Calculated properties

orthorhombic AgPt$_{3}$Mo$_{4}$ (Cmm2); PET-OMat-S (machine-learned potential); lowest optical phonon at the zone centre (negative if imaginary) 84.51 cm⁻¹
monoclinic ordered Al$_{0.4}$In$_{0.2}$Ga$_{0.4}$As (Cm), -1.2% biaxial strain in the (010) plane; DFT (r2SCAN); lowest optical phonon at the zone centre (negative if imaginary) 56.58 cm⁻¹
rhombohedral InHf$_{2}$N (R$\bar{3}$m); hybrid DFT (HSE06); lowest optical phonon at the zone centre (negative if imaginary) 83.94 cm⁻¹
monoclinic Ga$_{2}$InPSb$_{2}$ (Cm); DFT-PBEsol; lowest optical phonon at the zone centre (negative if imaginary) 43.11 cm⁻¹; mean lattice thermal conductivity at 300 K 10.92 W/(m K); mean lattice thermal conductivity at 300 K with a single isotope of each element 11.03 W/(m K)
rhombohedral Al$_{6}$Si$_{5}$ (R$\bar{3}$c), -2.4% biaxial strain in the (0001) plane, other dimensions held; DFT (r2SCAN); lowest optical phonon at the zone centre (negative if imaginary) 63.87 cm⁻¹
hexagonal HfSiO$_{4}$ (P6$_{3}$mc), on the lattice of TiSiO4; DFT (r2SCAN); lowest optical phonon at the zone centre (negative if imaginary) -216.3 cm⁻¹
YZrInGa (F-43m); MACE-MPA-0 (machine-learned potential); lowest optical phonon at the zone centre (negative if imaginary) 109.9 cm⁻¹
triclinic CsSiS$_{3}$ (P$\bar{1}$); DFT-PBEsol; lowest optical phonon at the zone centre (negative if imaginary) 51.17 cm⁻¹; mean electronic relative permittivity 4.774; long-wavelength refractive index (mean over directions) 2.185